Calculated properties

formula  space group  theory  result
magnesium zirconium carbide (MgZr3C2)  P63/mmc, hexagonal  GGA-PBEsol  computed band gap 0.00 eV
intermetallic Sc5TiZn6  Immm, orthorhombic  r²SCAN  net moment 0.15 μB per atom